Calculated properties

bare Ru(0001) surface, reaction [C6H6N]* + CoCp2 → C5H5* + [C6H6N]Co(C5H5)* (CoCp2 = bis(cyclopentadienyl)cobalt) at a full inhibitor layer of aniline (bound by aniline → C6H6N* + ½ H2; 1.9 per nm²), lateral cell area: 1.57 nm² by optB88-vdW//r²SCAN+rVV10 (remark: not checked against measurements) => E_TS relative to the separated reactants -0.35 eV, activation energy E_a referenced to the adsorbed state 0.78 eV, ΔE_rxn (separated reactants → adsorbed products) -0.80 eV
a-HfO2 with a surface OH coverage of 6.7 per nm², inhibitor layer of p-toluidine (bound by toluidine + OH* → C7H8N* + H2O), lateral cell area: 1.19 nm² by ωB97M-V//r²SCAN+rVV10 (remark: r2SCAN+rVV10 missed its lab check on layers' densities and losses; one patch of a glass that a learned potential made) => reaction energy per added molecule from 0 to 0.8 per nm² 0.17 eV
hydroxyl-covered wurtzite ZnO(0001) (bridging OH coverage 5.6 nm⁻²), reaction O-H* + MoF6 → O-MoF5* + HF (with that O pulled off the surface in the product's settled form), supercell area 1.08 nm², p_gas = 10 Pa by transition-state theory on optB88-vdW//r²SCAN+rVV10 (remark: r2SCAN+rVV10 missed its lab check on sticking probabilities; the polar slab has an unscreened field; the saddle may be that of another motion) => log k_b (base 10, backward reaction, s⁻¹) at 250 °C 10.2, log10 of the reaction probability at 250 °C 0.0
clean TiN(100), reaction Ru(cymene)(chd) → Ru(cymene)* + chd* (Ru(cymene)(chd) = (1,3-cyclohexadiene)(p-cymene)ruthenium) at a full inhibitor layer of acetic acid (bound by AcOH → C2H3O2* + ½ H2; 5.6 per nm²), supercell area 1.78 nm², p_gas = 10 Pa by transition-state theory on rev-vdW-DF2//r²SCAN+rVV10 (remark: not checked against measurements; a surface atom is drawn up, over an unknown barrier; from a constrained structure, not a true saddle; its electronic state is in doubt; the final products' energy is unknown; the inhibitors move aside, over an unknown barrier; with estimated vibrations) => log10 of the net turnover frequency in s⁻¹ at 150 °C, neglecting competing reactions -79.2, log10 of the net turnover frequency in s⁻¹ at 250 °C, neglecting competing reactions -64.5, log10 of the net turnover frequency in s⁻¹ at 350 °C, neglecting competing reactions -54.6
β-Si3N4(0001) slab with surface densities of 6.0 nm⁻² for Cl and 6.0 nm⁻² for NH, reaction N-H* + RuCp2 → N-Ru(C5H5)* + CpH (RuCp2 = bis(cyclopentadienyl)ruthenium), lateral cell area: 1.50 nm² by r²SCAN+rVV10 => lower bound on the saddle-point imaginary frequency 1437 cm^-1, zero-point energy difference between the transition state and the separated reactants -0.18 eV
a-SiO2 with a surface OH coverage of 4.1 per nm², reaction Mo(CO)6 → Mo(CO)5* + CO at a full inhibitor layer of (dimethylamino)dimethyl(octyl)silane (bound by SiMe2(nOct)(NMe2) + H* → SiC10H23* + C2H7N; 2.8 per nm²), lateral cell area: 1.45 nm² by optB88-vdW//r²SCAN+rVV10 (remark: not checked against measurements; one patch of a glass that a learned potential made; the slab has a lower form) => ΔE_rxn (separated reactants → adsorbed products) 1.91 eV
monoclinic ZrO2(-111), hydroxylated (4.5 bridging OH per nm²), reaction O-[C5H13O2Si]* + MoCl5 → O-MoCl4* + [C5H13O2Si]Cl* at a full inhibitor layer of trimethoxy(propyl)silane (bound by Si(nPr)(OMe)3 + H* → SiC5H13O2* + CH4O; 2.3 per nm²), less one molecule per cell,, supercell area 1.33 nm², p_gas = 10 Pa by transition-state theory on rev-vdW-DF2//r²SCAN+rVV10 (remark: not checked against measurements; an unconfirmed saddle; other bonds change too; with estimated vibrations) => log10 of the first-order rate constant for reaction of the adsorbed species, in s⁻¹, at 400 °C 7.3
bare cubic TaN(100), distorted, reaction BuSH → SBu* + H* (by S-H scission, with the H going to the surface's N; BuSH = butanethiol), lateral cell area: 1.54 nm² by r²SCAN+rVV10 (remark: not checked against measurements; a structure isn't fully relaxed; its electronic state is in doubt; the ideal slab's distortion is peculiar to this cell) => ΔE_rxn (separated reactants → adsorbed products) -1.56 eV